Simulation summary

crystal & space group & system & method & remark & result \\
\hline
monoclinic BaPdO3 & C2/m & - & GGA-PBEsol & - & calculated direct band gap 1.660 eV \\
trigonal K2CdSnBi2 & P3m1 & - & PBEsol+D3(BJ) & - & average volume per atom 36.7 A^3/atom \\
trigonal KGaPH & P3m1 & - & LDA & - & average volume per atom 18.7 A^3/atom \\
monoclinic Ga4B2N4AsP & Cm & - & rSCAN & - & harmonic average of the effective mass of holes over crystal directions 0.316 mₑ \\
triclinic Cd2MgZn3O6 & P1 & - & MACE-MPA-0 (machine-learned potential) & without LO-TO splitting & top zone-centre optical mode 505 cm⁻¹ \\
rhombohedral LiK2BiBr6 & R3 & - & WC & - & average volume per atom 32.4 A^3/atom \\
monoclinic Mg2Zn2SeTe3 & Cm & - & GGA-PBEsol & - & average volume per atom 28.8 A^3/atom \\
cubic Ti6PtAl & Pm-3 & - & AM05 & - & E_f -0.45 eV atom⁻¹ \\
tetragonal Nb2MoZn & P4/mmm & - & HSE & - & C33 239.0 GPa; C44 79.16 GPa; polycrystalline Poisson's ratio ν (Hill average) 0.308; v_L (polycrystal) 5.767 km/s; shear sound speed (polycrystalline) 3.039 km/s; elastic-constant Debye temperature T_D 398.7 K \\
rock-salt TaC & - & under +2.25% shear between [001] and [110] & HSE12s & - & DOS within ~0.2 eV of E_F 0.257 states/eV per atom; average Fermi velocity 11.66 10⁵ m/s; strain energy 3.778 meV atom⁻¹; shear stress 4.972 GPa \\
monoclinic Mg2Nb2Se7 & C2/m & - & GGA-PBEsol & - & average volume per atom 27.6 A^3/atom \\
triclinic LaSeO3F & P-1 & - & SevenNet-0 (machine-learned potential) & - & average volume per atom 19.9 A^3/atom \\